{"compound": "SnCo3Ge2", "space_group": "P6/mmm, no. 191", "method": "r2SCAN", "computed VBM–CBM gap [eV]": 0.00}